Computed values

We ran SevenNet-0 (machine-learned potential) on zinc-blende aluminum monophosphide (+1% biaxial strain parallel to (110), zero out-of-plane strain) and found that its strain energy is 2.526 meV per atom and its avg. in-plane stress (+ = tension) is 1.918 GPa.
We ran Stillinger-Weber (force field) on wurtzite zinc monosulfide (P6<sub>3</sub>mc) (+2.25% strain applied along the [1-100] axis) and found that its strain energy is 1.815 meV per atom and its uniaxial stress (+ tensile, − compressive) is 1.355 GPa.
When trigonal Ga<sub>5</sub>AlP<sub>4</sub>As<sub>2</sub> (P3m1) (+2% strain applied along the [11-20] axis) is calculated with r2SCAN, the strain energy is 3.255 meV per atom and the uniaxial stress (+ tensile, − compressive) is 2.407 GPa.
When GaS (R-3m) (+0.75% shear strain between [11-20] and [0001]) is calculated with PET-OMat-S+D3(BJ) (machine-learned potential), the strain energy is 0.047 meV per atom and the shearing stress is 0.081 GPa.
When rhombohedral Zn<sub>3</sub>S<sub>2</sub>Se (R3m) (+4.5% biaxial strain parallel to (0001), zero out-of-plane strain) is calculated with optPBE-vdW, the strain energy is 35.80 meV per atom and the avg. in-plane stress (+ = tension) is 5.491 GPa.
When Ba3Lu4O9 (R3) (-0.75% uniaxial strain along [1-100]) is calculated with r2SCAN, the strain energy is 0.500 meV per atom and the uniaxial stress (+ tensile, − compressive) is -1.270 GPa.
When trigonal YScAlN<sub>3</sub> (P3m1) (-1.6% strain applied along the [1-100] axis) is calculated with PET-OMAD-S (machine-learned potential), the strain energy is 2.747 meV per atom and the uniaxial stress (+ tensile, − compressive) is -5.042 GPa.
We ran PET-MAD-S 1.6 (machine-learned potential) on trigonal HfTaGaC (P-3m1) (under biaxial strain of +0.5% in the (11-20) plane) and found that its strain energy is 0.692 meV per atom and its avg. in-plane stress (+ = tension) is 1.547 GPa.
When tetragonal GaAlN<sub>2</sub> (P-4m2) (under biaxial strain of +1.6% in the (001) plane) is calculated with PBEsol, the strain energy is 4.297 meV per atom and the avg. in-plane stress (+ = tension) is 3.913 GPa.
When AgGaSe2O8 (C2/m) (-3% biaxial strain in the (001) plane, other dimensions held) is calculated with PBEsol, the strain energy is 13.94 meV per atom and the avg. in-plane stress (+ = tension) is -5.865 GPa.
When rhombohedral BaGa (R-3m) (+3% strain applied along the [11-20] axis) is calculated with HSE06, the strain energy is 4.835 meV per atom and the uniaxial stress (+ tensile, − compressive) is 1.539 GPa.
When stibnite (diantimony trisulfide) (+4.5% biaxial strain parallel to (001), zero out-of-plane strain) is calculated with LDA, the strain energy is 23.73 meV per atom and the avg. in-plane stress (+ = tension) is 3.304 GPa.
We ran r2SCAN+D3(BJ) on rhombohedral Te<sub>2</sub>Se (R3m) (+2.4% biaxial strain parallel to (0001), zero out-of-plane strain) and found that its strain energy is 9.258 meV per atom and its avg. in-plane stress (+ = tension) is 1.946 GPa.
We ran rVV10 on trigonal SnI<sub>2</sub> (stannous iodide) (P3m1) (applied [0001]–[1-100] shear of +1.12%) and found that its strain energy is 0.133 meV per atom and its shearing stress is 0.092 GPa.
We ran PET-OMat-S (machine-learned potential) on wurtzite cadmium(II) telluride (under biaxial strain of +0.75% in the (11-20) plane) and found that its strain energy is 0.683 meV per atom and its avg. in-plane stress (+ = tension) is 0.400 GPa.
When TlHfS2Cl (P21/m) (-1.5% uniaxial strain along [010]) is calculated with OFR2, the strain energy is 1.800 meV per atom and the uniaxial stress (+ tensile, − compressive) is -1.342 GPa.
When monoclinic K<sub>2</sub>Cd<sub>2</sub>OSe<sub>2</sub> (C2/m) (+3% biaxial strain parallel to (010), zero out-of-plane strain) is calculated with SevenNet-0 (machine-learned potential), the strain energy is 6.991 meV per atom and the avg. in-plane stress (+ = tension) is 1.271 GPa.
We ran r2SCAN on tetragonal In<sub>3</sub>AlP<sub>4</sub> (I-42m) (under biaxial strain of -1.6% in the (100) plane) and found that its strain energy is 4.154 meV per atom and its avg. in-plane stress (+ = tension) is -1.741 GPa.
We ran HSE06 on rhombohedral perovskite LaCuO<sub>3</sub> (under biaxial strain of -1% in the (10-10) plane) and found that its strain energy is -32.06 meV per atom and its avg. in-plane stress (+ = tension) is -5.169 GPa.
We ran SevenNet-0 (machine-learned potential) on SnGe6Si (I-4) (+2% biaxial strain in the (001) plane) and found that its strain energy is 3.229 meV per atom and its avg. in-plane stress (+ = tension) is 1.042 GPa.
We ran revTPSS on cubic Mg<sub>3</sub>ZnO<sub>4</sub> (Pm-3m) (under biaxial strain of +1% in the (001) plane) and found that its strain energy is 1.265 meV per atom and its avg. in-plane stress (+ = tension) is 3.004 GPa.
When CeFeGe3 (I4mm) (-2% uniaxial strain along [001]) is calculated with CHGNet 0.3.0 (machine-learned potential), the strain energy is 1.060 meV per atom and the uniaxial stress (+ tensile, − compressive) is -0.800 GPa.
When orthorhombic Hg<sub>2</sub>Zn<sub>3</sub>S<sub>2</sub>Te<sub>3</sub> (Imm2) (uniaxial strain ∥ [100]: +2%, transverse dimensions constant) is calculated with PBEsol, the strain energy is 2.811 meV per atom and the uniaxial stress (+ tensile, − compressive) is 1.667 GPa.
We ran SCAN on ZnSe (zinc monoselenide) (-0.5% strain applied along the [110] axis) and found that its strain energy is 0.226 meV per atom and its uniaxial stress (+ tensile, − compressive) is -0.406 GPa.